Computed values

* HfTiO4 [P-4m2], at 6 GPa: GLLB-SC (remark: doubtful) hole effective mass m_h* harmonically averaged over directions 1.426 m₀